DFT results

monoclinic hafnium(IV) oxide (P21/c), Nb_{Hf} center, charge 0, spin 1/2, about C1 symmetry, nucleus: Nb with 7 O at 2.00 to 2.26 Å, part of the defect and with the most spin
functional: HSE06
remark: transition-metal guests' couplings missed their lab check; much of the isotropic part may be the PAW potential's error; the PAW potential put a test molecule's isotropic part far off; the orbital term is left out, and may be large
isotropic hyperfine parameter a(⁹³Nb): -251 MHz